Computed values

PET-MAD-S 1.6 (machine-learned potential) predicts that Zr2Sn (space group #62) has a bulk modulus B_0 of 105 GPa.
r²SCAN predicts that SrCaCuO2F2 (space group #63) has a bulk modulus B_0 of 108 GPa.
SevenNet-l3i5 (machine-learned potential) predicts that Ca2SF2 (space group #164) has a bulk modulus B_0 of 61 GPa.
r²SCAN gives Sr2MgH6 (space group #164) a bulk modulus B_0 of 47 GPa.
PBEsol gives ordered Cd0.75Hg0.25Se (space group #25) a bulk modulus B_0 of 52 GPa.
PBEsol predicts that VRuCoAl (space group #99) has a bulk modulus B_0 of 224 GPa.
SevenNet-l3i5 (machine-learned potential) predicts that CrFeH (space group #51) has a bulk modulus B_0 of 237 GPa.
PET-MAD-S 1.6 (machine-learned potential) gives Ga2AlB2P5 (space group #160) a bulk modulus B_0 of 106 GPa.
rigid-ion Morse (force field) predicts that cobalt metagermanate (space group #155) has a bulk modulus B_0 of 187 GPa.
HSE06 gives TaCo (space group Pnma) a bulk modulus B_0 of 250 GPa.
MACE-MPA-0 (machine-learned potential) predicts that Na2PtO3 (space group #12) has a bulk modulus B_0 of 87 GPa.
r²SCAN predicts that CsGeSbBr6 (space group #149) has a bulk modulus B_0 of 12 GPa.
MACE-MPA-0 (machine-learned potential) gives InAl6As3Sb4 (space group #160) a bulk modulus B_0 of 55 GPa.
PET-OMat-S (machine-learned potential) predicts that Sc2CrAu9 (space group #123) has a bulk modulus B_0 of 124 GPa.
PET-OMAD-S+D3(BJ) (machine-learned potential) gives C10H6N2O2 (space group P-1) a bulk modulus B_0 of 11 GPa.
PBEsol gives Ga5ScN6 (space group Pmm2) a bulk modulus B_0 of 178 GPa.
PBEsol gives LiHg2TlS4 (space group #121) a bulk modulus B_0 of 45 GPa.
r²SCAN predicts that V3Co2Pt (space group #123) has a bulk modulus B_0 of 252 GPa.
MACE-MPA-0 (machine-learned potential) predicts that CaZnCdWO6 (space group #146) has a bulk modulus B_0 of 110 GPa.
PET-MAD-S 1.6 (machine-learned potential) predicts that ZrAgGe2 (space group #129) has a bulk modulus B_0 of 115 GPa.
PET-OMat-S (machine-learned potential) predicts that Fe5Pt4Ni (space group P4/mmm) has a bulk modulus B_0 of 209 GPa.
PBEsol predicts that YAgGa (space group #12) has a bulk modulus B_0 of 87 GPa.
r²SCAN gives CoSnCl6 (space group R-3) a bulk modulus B_0 of 33 GPa.
PBEsol gives NaAlAg2Cl6 (space group R3) (at 6 GPa) a bulk modulus B_0 of 60 GPa.
SevenNet-0 (machine-learned potential) predicts that HgCd5Se3Te3 (space group Pm) has a bulk modulus B_0 of 37 GPa.
r²SCAN gives ordered Mg0.4Cd0.6S (space group #119) a bulk modulus B_0 of 60 GPa.
MACE-MPA-0 (machine-learned potential) predicts that CuHgAlTe3 (space group #8) has a bulk modulus B_0 of 43 GPa.
HSE06 predicts that Fr3HI2 (space group P-3m1) has a bulk modulus B_0 of 8 GPa.
PET-MAD-S 1.6 (machine-learned potential) gives La2BiTe (space group #67) a bulk modulus B_0 of 48 GPa.
PET-OMat-S+D3(BJ) (machine-learned potential) gives MgZn3Se2Te2 (space group Pmm2) a bulk modulus B_0 of 51 GPa.
HSE06 gives CoPt3 (space group Pm-3m) a bulk modulus B_0 of 222 GPa.
PET-OMat-S (machine-learned potential) gives NiAg2CuAl4 (space group #156) a bulk modulus B_0 of 108 GPa.